Computed values

formula, symmetry, case, method, remark, result
Al-terminated γ-TiAl(110) with one Al atom replaced by Ir at a depth of 2.7 Å, -, indexed on the four-atom unit cell, BEEF-vdW on rescaled rev-vdW-DF2 geometries, the same calculation in rev-vdW-DF2 missed its lab check on pure metals, "substitution energy (Ir taken from solid Ir, Al returned to solid Al) -0.97 eV; segregation energy (from the like site 5.5 Å deep, negative if this site is favored) -0.04 eV"
β-Ga2O3, "C2/m, #12", "Zr–vacancy complex (Zr_Ga–Vac_Ga), at Ga sites with 4 O neighbors (average 1.84 Å) and 4 O neighbors (average 1.84 Å), spin moment 2 μB in the 0 charge state and 1 μB in the -1 charge state", r2SCAN + one-dimensional multiphonon theory with HSE06 coupling, "it has rearranged away from the named sites; one charge is never the lowest (negative U); such values missed their lab check badly, and real capture can be far faster", direct multiphonon capture cross-section at 300 K (electron capture at charge 0) 1.9e-21 cm²